DFT results

compound; symmetry; method; theoretical E_g [eV]
La2NiZn3; Pmm2; DFT-PBEsol; 0.00
BAl4As4Sb; I-4m2; hybrid DFT (HSE06); 0.96